Relaxed structures from a DFT study of a free-standing (111) film of 5 cation layers cut from polar orthorhombic (Pca21) Hf0.5Zr0.5O2; polar axis c, Hf and Zr in alternate planes, with 1 × (3 O replaced by 2 N) on each face per 45 Å² cell

They can include metastable forms, forms that only their symmetry keeps from distorting, and reference structures, such as a clean host or a free molecule. Many lattices were held, and may come from another functional. Learned potentials proposed many of the starting structures, and made any amorphous part.

A film (10 Hf, 4 N, 34 O and 10 Zr atoms), relaxed in r2SCAN+rVV10:
58
Lattice="7.1419 0 0 3.5415 6.3552 0 0 0 27.5" pbc="T T F"
N 5.188 5.823 7.01
O 8.74 4.935 7.092
O 3.348 2.536 7.2
O 7.044 2.589 7.196
Zr 1.619 1.421 7.651
Zr 3.473 4.771 7.809
Hf 6.866 4.767 7.784
Hf 5.197 1.764 7.988
O 5.197 3.704 8.483
O 3.668 0.338 8.584
O 6.764 0.414 8.568
O 1.676 1.785 9.666
O 7.097 4.451 9.914
O 5.154 1.778 9.999
N 3.241 4.514 9.986
Hf 6.943 0.377 10.66
Zr 3.436 0.51 10.657
Zr 5.054 3.761 10.671
Hf 8.717 3.544 10.851
O 5.226 5.899 11.172
O 8.703 6.076 11.434
O 7.128 2.233 11.568
O 3.202 2.317 11.717
O 5.19 3.669 12.736
O 8.417 3.957 12.805
O 7.133 0.155 13.043
O 3.365 0.176 13.319
Zr 7.035 2.492 13.617
Zr 8.884 5.732 13.684
Hf 3.537 2.334 13.791
Hf 5.211 5.486 13.757
O 5.335 1.504 14.329
O 3.37 4.3 14.421
O 1.638 1.929 14.457
O 6.573 4.195 14.786
O 4.789 5.999 15.676
O 8.725 5.636 15.76
O 3.591 2.214 16.021
O 6.959 2.171 16.496
Zr 3.458 4.512 16.52
Zr 1.771 1.385 16.696
Hf 5.237 1.122 16.769
Hf 7.08 4.323 16.823
O 3.338 0.012 17.317
O 8.958 3.552 17.397
O 5.076 3.829 17.472
O 10.29 6.15 17.774
O 1.723 1.374 18.786
O 4.957 1.431 18.756
N 7.043 4.397 18.914
Zr 6.947 6.301 19.446
Hf 8.602 3.277 19.679
Zr 5.315 3.361 19.664
Hf 6.955 0.315 19.761
O 5.054 5.566 20.229
O 3.384 3.172 20.267
O 8.832 5.629 20.316
N 6.951 2.257 20.49
